Computed values

## ordered Cd0.25Zn0.75Se (Pmn21, #31)
r2SCAN+rVV10 results
formation energy: -0.80 eV per atom

## A15 V3As (Pm-3n)
r2SCAN results
net magnetic moment: 0.00 μB per atom